DFT results

OsO2Cl2 (space group I4/mmm, No. 139) was studied in r2SCAN+D3(BJ), where its density of electronic states g(E) within roughly 0.2 eV on either side of the Fermi level equals 0.605 states/eV per atom, its spin polarization near E_F equals -42.91 % and its maximum spin magnetic moment on a single atom equals 0.270 μ_B.

Within GGA-PBEsol, arsenic substituting for silicon (site 1 of 2) in keatite (SiO2) (space group P4_32_12, No. 96) (on 1 of 12 sublattice sites) is found to have a net spin magnetisation per cell of 1 μ_B and a maximum spin magnetic moment on a single atom of 0.220 μ_B.

The (100) surface of TlFe2S2 (space group I4/mmm, No. 139) (slab thickness = 7.3 Å) was studied in vdW-DF-cx, where its WF equals 4.4 eV.

A neutral gold-on-palladium antisite (site 1 of 3) in In6AuPd5 (space group P2/m, No. 10) (24-atom supercell) was studied in HSE (remark: doubtful), where its density of electronic states g(E) within roughly 0.4 eV on either side of the Fermi level equals 0.254 states/eV per atom.

CoAgAl (space group I4mm) was studied in GGA-PBEsol, where its average volume per atom equals 13 Å^3/atom.

Within DFT-LDA, the (10-10) surface of Al3AuPt2Zr3 (space group P-62m, No. 189) (slab thickness = 17.7 Å) is found to have a WF of 3.4 eV.

Mn4ZrTiSe8 (space group P-1) was studied in PET-OMat-S (machine-learned potential), where its average volume per atom equals 21 Å^3/atom.

Within MACE-MPA-0 (machine-learned potential), Ni3CoTi8 (space group C2/m, No. 12) is found to have a S-wave velocity of the polycrystalline material of 2.927 km s⁻¹ and a Debye temperature (elastic) of 399.8 K.

Within r²SCAN, the (11-20) surface of PdAu3Sn6 (space group P3m1) (9.0 Å film) is found to have an average nearest-neighbor distance ⟨d_NN⟩ of 2.735 Å, a distance between the top and bottom atomic planes of the slab of 7.208 Å and a closest atom–atom distance of 2.606 Å.

Within HSE06+D3(BJ), a neutral selenium-on-tellurium antisite (site 4 of 5) in InSb3SeTe5 (space group R3m, No. 160) (40-atom supercell) is found to have a density of electronic states g(E) within roughly 0.4 eV on either side of the Fermi level of 0.061 states/eV per atom.

Within r2SCAN+rVV10, the (111) surface of WAl (space group Fd-3m) (10.8 Å film) (remark: doubtful: it includes the strain energy of another functional's geometry) is found to have a surface energy σ of 2.5 J m-2.

Within DFT-LDA, a neutral lead-on-selenium antisite (next to 2 Pb and 4 Sn) in Sn4PbSe5 (space group C2/m, No. 12) (30-atom supercell) is found to have a calculated highest occupied to lowest unoccupied eigenvalue gap of 0.000 eV.

Sb substituting for S (site 4 of 4) in Cd4HgS4Se (space group P1) (1 in 16) was studied in GGA-PBEsol (remark: doubtful: the moment doesn't fit the electron count, so bands are partly filled on this k-mesh), where its net spin magnetisation per cell equals 0.615 μ_B and its maximum spin magnetic moment on a single atom equals 0.114 μ_B.

Within GGA-PBEsol, a neutral sulfur vacancy (next to 4 Zn) in Zn2MgS3 (space group I-4m2, No. 119) (30-atom host supercell, chemical potentials taken from the elemental phases) is found to have an energy of formation of 3.8 eV.

Li3PSSe3 (space group Cm, No. 8) was studied in GGA-PBEsol, where its harmonic mean of the directional hole effective masses equals 0.967 m_e.

The (101) surface of Ti5AlPb2 (space group I4/mcm) (6.9 Å film) was studied in HISS, where its density of electronic states g(E) within roughly 0.2 eV on either side of the Fermi level equals 0.443 states/eV per atom.

GaAgP2S6 (space group C2, No. 5) was studied in rVV10, where its CBM effective mass equals 0.30 m_e.

Cu substituting for Fe in FeB4 (space group Pnnm) (1 in 8) was studied in optB88-vdW, where its density of electronic states g(E) within roughly 0.4 eV on either side of the Fermi level equals 0.343 states/eV per atom.

Within SevenNet-l3i5 (machine-learned potential), a neutral chlorine vacancy (4-fold site) in alpha-Gd2NCl3 (24-atom host supercell, chemical potentials taken from the elemental phases) is found to have an energy of formation of 3.1 eV.

Antimony substituting for tellurium (site 8 of 8) in MoTiW2Te8 (space group P3m1, No. 156) (on 1 of 24 sublattice sites) was studied in r²SCAN, where its density of electronic states g(E) within roughly 0.4 eV on either side of the Fermi level equals 0.318 states/eV per atom.

Within OFR2, MoWAs2Br2 (space group P3m1, No. 156) is found to have a calculated maximum bandgap in the neighbourhood of the Fermi energy of 0.580 eV and a calculated highest occupied to lowest unoccupied eigenvalue gap of 0.580 eV.

InMg2NaSe4 (space group I-42m, No. 121) was studied in HSE, where its calculated maximum bandgap in the neighbourhood of the Fermi energy equals 2.969 eV and its calculated highest occupied to lowest unoccupied eigenvalue gap equals 2.969 eV.

A (001) film of Pt2NiCu3 (about 11 Å thick (on the ordered crystal's own axes), with Fe for the outermost Cu) was studied in r²SCAN, where its maximum spin magnetic moment on a single atom equals 3.467 μ_B.

Gold substituting for nickel in Cu2AgNi (space group P4/mmm, No. 123) (on 1 of 8 sublattice sites) was studied in r²SCAN, where its substitution energy E_sub equals -0.2 eV.

Zinc substituting for aluminum in Al2Nb3C (space group P4_132, No. 213) (on 1 of 8 sublattice sites) was studied in GGA-PBEsol, where its substitution energy E_sub equals 0.3 eV.

The (110) surface of Sn2InSe4 (space group I-42d, No. 122) (slab thickness = 7.0 Å) was studied in HSE (remark: doubtful: it includes the strain energy of another functional's geometry), where its surface energy σ equals 0.3 J m-2.

The (11-20) surface of Ba2SeTe (space group R-3m, No. 166) (slab thickness = 4.8 Å) was studied in r2SCAN+SOC (remark: doubtful: it includes the strain energy of another functional's geometry), where its surface energy σ equals 0.5 J m-2.

A 2D slab of CaSb2F12 (space group C2, No. 5) (1-layer slab) was studied in HSE06+D3(BJ), where its ionization energy equals 12.5 eV.

Within r²SCAN, phosphorus substituting for oxygen (next to 2 Ru) in WRuO5 (space group Pmma, No. 51) (on 1 of 20 sublattice sites) is found to have a density of electronic states g(E) within roughly 0.4 eV on either side of the Fermi level of 0.213 states/eV per atom.

Zinc substituting for magnesium in Sn2LaMg (space group I-42m, No. 121) (on 1 of 8 sublattice sites) was studied in r²SCAN, where its lattice constant a equals 8.343 Å, its lattice parameter c equals 12.55 Å, its mean dopant–neighbour distance over the 5 closest atoms equals 3.029 Å and its ΔV/V (per-atom volumes) equals -0.565 %.

Within DFT-LDA, a 2D slab of SnZrS2Se2 (space group Cm, No. 8) (1-layer slab) (remark: doubtful) is found to have a WF of 6.4 eV.

Within PET-MAD-S 1.6+D3(BJ) (machine-learned potential), the (10-10) surface of Cd2MgS3 (space group P-3m1, No. 164) (slab thickness = 9.8 Å) is found to have a surface energy σ of 1.3 J m-2.